Q: What does HSE give for v_{Si}–O_{C} in 4H-SiC (4H polytype, charge 0, spin 1, on the hexagonal site of C and the quasi-cubic site of Si, about Cs symmetry, nucleus: C with 3 Si at 1.82 to 1.84 Å, with the most spin, mean of 2 alike)?
A: The principal ¹³C hyperfine value (smallest in size) is 37.7 MHz, the principal ¹³C hyperfine value (middle in size) is 38.2 MHz, the principal ¹³C hyperfine value (largest in size) is 112 MHz and the core-polarization part of the isotropic ¹³C hyperfine coupling is -28.1 MHz.